First-principles data

HSE06 hybrid DFT run on monoclinic Cu2MgSiSeS3(11-2) surface in Cm, no. 8, terminated by Cu over S, from the bulk band edges finished: electron affinity χ = 3.18 eV
HSE06 hybrid DFT run on LiH2PO3 in Pna21, (100) surface, ending in O over Li, from the bulk band edges finished: electron affinity χ = -0.62 eV